DFT results

Task: estimate the rev-vdW-DF2 result for SiH₂I on EtCp-precovered (1.9 nm⁻²) Co/Si-terminated CoSi(100) (lateral cell area: 1.56 nm²).
Answer: minimum adsorbate–surface Si–Co distance 2.21 Å, shortest bond from adsorbate Si to surface Si 2.66 Å, minimum adsorbate–surface H–Co distance 1.57 Å, minimum adsorbate–surface I–Co distance 2.64 Å, longest Si–H bond in the adsorbed species 1.75 Å and internal Si-I bond length of the adsorbate 2.81 Å